Calculated properties

HSE06 run on monoclinic hafnium oxide, complex formed by an O monovacancy and a La dopant on a Hf site (V_O–La_Hf), charge -2, spin 1/2, on the O site with 3 Hf at a mean 2.08 Å, about C1 symmetry, nucleus: O with 4 Hf at 2.15 to 2.31 Å, 3.96 Å from the atom with the most spin finished: ¹⁷O Fermi contact term = -7.78 MHz, ¹⁷O anisotropic hfi parameter (A∥ − a)/2 = -1.94 MHz, ¹⁷O CQ = -0.86 MHz, EFG asymmetry parameter η = 0.79, N↑ − N↓ in the atom's Voronoi cell = 0.026 electrons, s contribution to the site's PAW-sphere spin magnetisation = 0.001 electrons
r2SCAN on HSE06 geometries run on alpha-Al2O3 (R-3c), F on O's site next to a vacancy of O, charge 0, spin 1/2, about C1 symmetry, nucleus: O with 4 Al at 1.85 to 2.02 Å, 3.05 Å from the atom with the most spin (remark: in a test radical the isotropic part was over 25% off the all-electron value) finished: ¹⁷O Fermi contact term = -41.0 MHz, ¹⁷O anisotropic hfi parameter (A∥ − a)/2 = -5.47 MHz
HSE06 run on low quartz (silica), C interstitial defect (C_i), charge +1, spin 1/2, about C1 symmetry, nucleus: O with 2 Si at 1.58 to 1.63 Å, 3.57 Å from the atom with the most spin (remark: a lower, rearranged state exists) finished: ¹⁷O Fermi contact term = -7.97 MHz, ¹⁷O anisotropic hfi parameter (A∥ − a)/2 = -4.83 MHz, ¹⁷O CQ = -5.28 MHz, EFG asymmetry parameter η = 0.40, N↑ − N↓ in the atom's Voronoi cell = 0.025 electrons, s contribution to the site's PAW-sphere spin magnetisation = 0.001 electrons
DD-PBE0 on HSE06 geometries run on InGaZnO4 (P2/m), P on O's site, Ga and Zn ordered in rows, charge 0, spin 1/2, on the O site with 2 Ga and 2 Zn at a mean 2.03 Å, about Cs symmetry, nucleus: O with 1 Ga at 1.90 Å and 3 In at 2.18 to 2.24 Å, 3.09 Å from the atom with the most spin, mean of 2 alike (remark: this charge is never the stable one) finished: ¹⁷O Fermi contact term = -12.1 MHz, ¹⁷O anisotropic hfi parameter (A∥ − a)/2 = -3.57 MHz, ¹⁷O CQ = -1.67 MHz, N↑ − N↓ in the atom's Voronoi cell = 0.023 electrons
HSE06 run on ordered Hf0.5Zr0.5O2 (Pc, #7), Al dopant on a Hf site (Al_Hf), polar orthorhombic phase, Hf and Zr in alternate (001) planes, charge +1, spin 1, about C1 symmetry, nucleus: O with 2 Hf at 2.09 to 2.19 Å, 1 Zr at 2.23 Å and 1 O at 2.26 Å, 4.97 Å from the atom with the most spin (remark: a lower, rearranged state exists) finished: ¹⁷O Fermi contact term = -29.1 MHz, ¹⁷O anisotropic hfi parameter (A∥ − a)/2 = -28.7 MHz, ¹⁷O CQ = -4.59 MHz, EFG asymmetry parameter η = 0.11, N↑ − N↓ in the atom's Voronoi cell = 0.349 electrons, s contribution to the site's PAW-sphere spin magnetisation = 0.010 electrons
r2SCAN on HSE06 geometries run on wurtzite zinc oxide (P63mc, #186), Ni dopant on a Zn site (Ni_Zn), charge +1, spin 3/2, about C3v symmetry, nucleus: O with 4 Zn at 1.95 to 1.98 Å, 4.96 Å from the atom with the most spin, mean of 6 alike (remark: in a test radical the isotropic part was over 25% off the all-electron value) finished: ¹⁷O Fermi contact term = -0.65 MHz, ¹⁷O anisotropic hfi parameter (A∥ − a)/2 = -0.51 MHz
DD-PBE0 on HSE06 geometries run on hafnium silicate (I41/amd, #141), O monovacancy (V_O), charge -1, spin 1/2, about Cs symmetry, nucleus: O with 1 Si at 1.62 Å and 2 Hf at 2.10 to 2.24 Å, 2.24 Å from the atom with the most spin, mean of 2 alike (remark: this charge is never the stable one) finished: ¹⁷O Fermi contact term = -11.9 MHz, ¹⁷O anisotropic hfi parameter (A∥ − a)/2 = -3.92 MHz, ¹⁷O CQ = -3.08 MHz, N↑ − N↓ in the atom's Voronoi cell = 0.040 electrons
r2SCAN on HSE06 geometries run on zinc-blende SiGe (F-43m), interstitial H next to interstitial O, an ordered alloy, charge 0, spin 1/2, about Cs symmetry, nucleus: O with 1 Si at 1.63 Å and 1 Ge at 1.85 Å, part of the defect, 2.6 Å from the atom with the most spin (remark: this charge is never the stable one; in a test radical the isotropic part was over 25% off the all-electron value) finished: ¹⁷O Fermi contact term = -81.9 MHz, ¹⁷O anisotropic hfi parameter (A∥ − a)/2 = -3.34 MHz
r2SCAN on HSE06 geometries run on β-Ga2O3 (C2/m), interstitial N, charge 0, spin 1/2, about C1 symmetry, nucleus: O with 3 Ga at 1.83 to 1.95 Å, 2.74 Å from the atom with the most spin (remark: in a test radical the isotropic part was over 25% off the all-electron value) finished: ¹⁷O Fermi contact term = -8.74 MHz, ¹⁷O anisotropic hfi parameter (A∥ − a)/2 = -2.49 MHz
PBEsol on HSE06 geometries run on bixbyite yttrium oxide, N dopant on an O site (N_O), charge 0, spin 1/2, about C1 symmetry, nucleus: O with 4 Y at 2.26 to 2.32 Å, 2.94 Å from the atom with the most spin finished: ¹⁷O Fermi contact term = -3.00 MHz, ¹⁷O anisotropic hfi parameter (A∥ − a)/2 = -5.10 MHz, ¹⁷O CQ = -0.93 MHz, N↑ − N↓ in the atom's Voronoi cell = 0.032 electrons
PBEsol on HSE06 geometries run on bixbyite In2O3 (Ia-3), Fe on In's site, charge +2, spin 3/2, on the In site with 6 O at a mean 2.18 Å, about S6 symmetry, nucleus: O with 1 Fe at 1.91 Å and 3 In at 2.25 to 2.33 Å, 1.91 Å from the atom with the most spin, mean of 6 alike finished: ¹⁷O Fermi contact term = -3.12 MHz, ¹⁷O anisotropic hfi parameter (A∥ − a)/2 = 3.73 MHz, ¹⁷O CQ = -4.93 MHz, N↑ − N↓ in the atom's Voronoi cell = 0.044 electrons
HSE06 run on disilicon dinitride oxide (Cmc21, #36), complex formed by a N monovacancy and a F dopant on an O site (V_N–F_O), charge +1, spin 1/2, about C1 symmetry, nucleus: O with 2 Si at 1.60 to 1.64 Å, 3.82 Å from the atom with the most spin (remark: this charge is never the stable one) finished: ¹⁷O Fermi contact term = -51.2 MHz, ¹⁷O anisotropic hfi parameter (A∥ − a)/2 = -5.53 MHz, ¹⁷O CQ = -5.14 MHz, EFG asymmetry parameter η = 0.23, N↑ − N↓ in the atom's Voronoi cell = 0.039 electrons, s contribution to the site's PAW-sphere spin magnetisation = 0.006 electrons
PBEsol on HSE06 geometries run on monoclinic zirconia, complex formed by a H interstitial defect and a H interstitial defect (H_i–H_i), charge +1, spin 1/2, about C1 symmetry, nucleus: O with 4 Zr at 2.15 to 2.27 Å, 3.87 Å from the atom with the most spin (remark: this charge is never the stable one) finished: ¹⁷O Fermi contact term = 0.17 MHz, ¹⁷O anisotropic hfi parameter (A∥ − a)/2 = -2.58 MHz, ¹⁷O CQ = -0.55 MHz, N↑ − N↓ in the atom's Voronoi cell = 0.027 electrons
r2SCAN on HSE06 geometries run on tetragonal germanium dioxide, Ge monovacancy (V_Ge), charge -3, spin 1/2, about C1 symmetry, nucleus: O with 2 Ge at 1.77 Å, 2.78 Å from the atom with the most spin (remark: in a test radical the isotropic part was over 25% off the all-electron value) finished: ¹⁷O Fermi contact term = -9.45 MHz, ¹⁷O anisotropic hfi parameter (A∥ − a)/2 = -5.82 MHz
r2SCAN on HSE06 geometries run on 4H-silicon carbide, complex formed by an O dopant on a C site and an As dopant on a Si site (O_C–As_Si), 4H polytype, charge +2, spin 1/2, on the hexagonal site of C and the quasi-cubic site of Si, about Cs symmetry, nucleus: O with 3 Si at 1.84 to 1.85 Å, part of the defect, 2.56 Å from the atom with the most spin (remark: in a test radical the isotropic part was over 25% off the all-electron value) finished: ¹⁷O Fermi contact term = -112 MHz, ¹⁷O anisotropic hfi parameter (A∥ − a)/2 = -14.4 MHz
r2SCAN on HSE06 geometries run on anatase titanium dioxide (I41/amd, #141), complex formed by an O monovacancy and an Al dopant on a Ti site (V_O–Al_Ti), charge +2, spin 1/2, about C1 symmetry, nucleus: O with 3 Ti at 1.93 to 1.99 Å, 2.71 Å from the atom with the most spin (remark: the defect's images may have set the spin's place; in a test radical the isotropic part was over 25% off the all-electron value) finished: ¹⁷O Fermi contact term = -11.3 MHz, ¹⁷O anisotropic hfi parameter (A∥ − a)/2 = -8.40 MHz